Calculations on SbAs3Se8 in Cm, #8 with DFT-r2SCAN yield a hole eff. mass (directional harmonic avg.) of 0.268 m0. With r2SCAN+D3(BJ)-ATM, we obtain for a sheet of SnAu2F8 in P-1 (2 layers) (remark: doubtful) a hole eff. mass (directional harmonic avg.) of 5.767 m0. Calculations on 2H-MoSSe in P63mc, #186 with SCAN yield a hole eff. mass (directional harmonic avg.) of 0.808 m0. With r2SCAN+rVV10, we obtain for cesium potassium nickel chloride (CsKNiCl5) in Imm2, #44 a hole eff. mass (directional harmonic avg.) of 1.592 m0 and a highest spin moment of any atom of 0.851 μB. With AM05, we obtain for magnesium zirconium titanium oxide (Mg4ZrTiO8) in P-1, #2 a hole eff. mass (directional harmonic avg.) of 0.954 m0. With DFT (LDA), we obtain for wurtzite AlN a hole eff. mass (directional harmonic avg.) of 0.679 m0. Calculations on a 2D sheet of CaMgP2Se6 in R3, #146 (3L) with rVV10 yield a hole eff. mass (directional harmonic avg.) of 0.802 m0. Calculations on cadmium mercury zinc selenide (CdHg2Zn2Se5) in R3m, #160 with DFT-r2SCAN (remark: doubtful: the gap is so narrow that the bands may be inverted) yield a hole eff. mass (directional harmonic avg.) of 0.106 m0. Calculations on a 2D sheet of HgTeCl in P-1, #2 (2L) with r2SCAN+D3(BJ)+SOC yield a hole eff. mass (directional harmonic avg.) of 0.312 m0. With DFT-r2SCAN, we obtain for Y2Ag2Te3Se in P-3m1 a hole eff. mass (directional harmonic avg.) of 0.259 m0 and a mixing energy relative to YAgSe2 and YAgTe2 in the P-3m1 structure of 10.98 meV/atom. With r2SCAN+D3(BJ), we obtain for Bi7SbS12 in Pm, #6 a hole eff. mass (directional harmonic avg.) of 2.759 m0 and a mixing energy relative to Sb2S3 and Bi2S3 in the Pnma structure of 1.556 meV/atom. Calculations on Mg6Te5Se in C2/m, #12 with DFT-r2SCAN (remark: doubtful) yield a hole eff. mass (directional harmonic avg.) of 0.352 m0. Calculations on silver zinc indium telluride (AgZnInTe3) in Cm, #8 with DFT-r2SCAN (remark: doubtful) yield a hole eff. mass (directional harmonic avg.) of 0.185 m0. With mBJ, we obtain for cesium gold phosphide (Cs5AuP2) in R-3m, #166 a hole eff. mass (directional harmonic avg.) of 0.935 m0. Calculations on LaAlNb2O8 in P2 with SCAN (remark: doubtful) yield a hole eff. mass (directional harmonic avg.) of 1.322 m0. Calculations on 2H-SnS2 in P-3m1 with r2SCAN+D3(BJ)-ATM+SOC yield a hole eff. mass (directional harmonic avg.) of 1.324 m0. Calculations on K6AsBi in P-6m2, #187 with DFT-r2SCAN (remark: doubtful) yield a hole eff. mass (directional harmonic avg.) of 1.273 m0. With rMS-RPBEl, we obtain for BaSrBiCl in Cm a hole eff. mass (directional harmonic avg.) of 0.493 m0. With rSCAN, we obtain for NaLiAl2Se4 in I-4 (remark: doubtful) a hole eff. mass (directional harmonic avg.) of 0.665 m0. Calculations on yttrium silver lead sulfide (YAgPb2S4) in P2/m, #10 with DFT-PBEsol (remark: doubtful) yield a hole eff. mass (directional harmonic avg.) of 0.377 m0. Calculations on CaAu2SiS4 in I222, #23 with DFT-PBEsol yield a hole eff. mass (directional harmonic avg.) of 0.451 m0 and a median energy of optical excitations of 5.133 eV. With DFT-PBEsol, we obtain for magnesium zinc oxide (MgZn2O3) in Fmmm, #69 (remark: doubtful: it relaxed to a cell whose proportions differ from the given one's by over 8%) a hole eff. mass (directional harmonic avg.) of 0.900 m0. With DFT-r2SCAN, we obtain for GaB4As2P2Sb in P1, #1 a hole eff. mass (directional harmonic avg.) of 0.244 m0 and a mixing energy relative to GaB4P4Sb and GaB4As4Sb in the I-4 structure of 2.811 meV/atom. With DFT-PBEsol, we obtain for Na2LaSbTe3S in Pm, #6 a hole eff. mass (directional harmonic avg.) of 0.461 m0, a shear modulus (VRH average) of 15.03 GPa, a VRH Young's modulus of 38.43 GPa, an ω_max(Γ) of the simulation cell of 219.2 1/cm, a VRH Poisson's ratio of 0.279 and an aggregate compressional wave velocity VP of 3.146 km s⁻¹.